Simulation summary

Task: estimate the vdW-DF2 result for HI adsorbed on bare Mo(110) (coverage 0.89 per nm², intact) (remark: at best metastable, as a reacted form is lower in r2SCAN+rVV10).
Answer: shortest bond from adsorbate I to surface Mo 3.00 angstrom